Computed values

| compound | space group | method | calculated min. direct gap [eV] |
|---|---|---|---|
| Ag3PSe4 | I-42m | HSE06 | 1.38 |